Simulation summary

Q: What does GGA-PBEsol give for Ti2CuAl in P4/mmm?
A: The lowest optical phonon at the zone centre (negative if imaginary) is 168.1 cm⁻¹.